tantalum disilicide in P6$_{2}$22, no. 180, C40 structure, in tension along [0001], other stresses relaxed by r²SCAN => stiffness of the softest long-wavelength acoustic mode at a tensile strain of 10% 87.6 GPa, stiffness of the softest long-wavelength acoustic mode at a tensile strain of 15% 57.9 GPa
boron phosphide in F$\bar{4}$3m, no. 216, in tension along [100], other stresses relaxed by r²SCAN => stiffness of the softest long-wavelength acoustic mode at a tensile strain of 20% 61.3 GPa, stiffness of the softest long-wavelength acoustic mode at a tensile strain of 27.5% 21.9 GPa